transition-state theory on RPBE with r2SCAN+rVV10's prefactor gives an isolated W adatom on Au(111) under 1.5% biaxial tensile strain (remark: not checked against measurements; the adatom is metastable, as it's lower once it enters or rearranges the surface; the prefactor is assumed, and may be tenfold off; only a scale, as the barrier is under 3 kT) a per-path rate constant for adatom exchange with a surface atom at 100 °C of 2.1e+11 s⁻¹, a per-path rate constant for adatom exchange with a surface atom at 250 °C of 4.2e+11 s⁻¹ and a per-path rate constant for adatom exchange with a surface atom at 400 °C of 6.2e+11 s⁻¹.